r2SCAN meta-GGA gives Hf<sub>3</sub>CN<sub>2</sub> [P-3m1] a colour CIELAB (L*) of 85, a colour CIELAB (a*) of 1, a colour CIELAB (b*) of 58 and a colour CIELAB (C*) of 58.